First-principles data

ωB97X-D3(BJ) gives the gas-phase oxidative addition Ru(tmm)(CO)2 + Cl2 → Ru(tmm)Cl2(CO)2 (tmm: trimethylenemethane) (remark: a species has a lower, rearranged form) a distance between the formerly bonded Cl atoms in the product of 4.57 Å, a Mayer index of the scissile Cl–Cl bond after cleavage, in the product of 0.03, a distance between the newly bonded Ru and Cl atoms in the product of 2.41 Å, a Mayer bond order of the product's new ruthenium–chlorine bond of 0.88 and a partial charge on the product's ruthenium atom (Hirshfeld scheme) of 0.37 e.